When ZnO, doped with 10^20 cm⁻³ Li, grown at 1300 °C with anion share 1 is calculated with VASP (PBEsol), the Fermi energy εF at a temperature of 300 K is 0.0654 eV, the log10 dopant solubility [cm^-3] is 21.48 and the supersaturation Δμ is -0.877 eV.
When GeO2 grown in a hydrogen ambient (10^−1 bar, 600 °C, anion share 1) with Ga at a doping level of 10^19 cm⁻³ and given a post-growth anneal at 600 °C is calculated with VASP (PBEsol with hybrid band edges) (remark: hydrogen from H2 or its compound with the anion, whichever gives it the lower chemical potential), the Fermi energy εF at a temperature of 300 K is 0.559 eV, the acceptor binding energy is 0.178 eV, the log10 dopant solubility [cm^-3] is 17.66 and the supersaturation Δμ is 0.373 eV.